cubic NbN(100) on top of hexagonal GaS(0001)
functional: r²SCAN+rVV10
shortest interatomic distance across the interface: 2.78 Å
dipole potential step across the interface: -0.928 eV

P63/mmc Hf2S(0001) on R-3m GeSb2Te4(0001)
functional: r²SCAN+rVV10
shortest interatomic distance across the interface: 2.75 Å
dipole potential step across the interface: 0.296 eV

cubic TiN(100) on top of cubic BaSnO₃(100)
functional: r²SCAN+rVV10
shortest interatomic distance across the interface: 2.15 Å
dipole potential step across the interface: -0.377 eV

C2/m CuAl(001) on Pnma CaZrO3(001), fit 2
functional: r²SCAN+rVV10
shortest interatomic distance across the interface: 1.79 Å
dipole potential step across the interface: 1.17 eV

half-Heusler VFeSb(110) on top of cuprite Cu₂O(110)
functional: r²SCAN+rVV10
shortest interatomic distance across the interface: 1.90 Å
dipole potential step across the interface: 0.326 eV

fcc Cu(100) on top of PbFCl-type CaHBr(001)
functional: r²SCAN+rVV10
shortest interatomic distance across the interface: 2.89 Å
dipole potential step across the interface: 0.872 eV

WC-type ZrTe(101̄1) on top of rhombohedral GeTe(112̄0)
functional: r²SCAN+rVV10
shortest interatomic distance across the interface: 2.67 Å
dipole potential step across the interface: -1.23 eV

hexagonal YGa₂(112̄0) on top of monoclinic Bi₂O₃(101̄)
functional: r²SCAN+rVV10
shortest interatomic distance across the interface: 1.93 Å
dipole potential step across the interface: 0.523 eV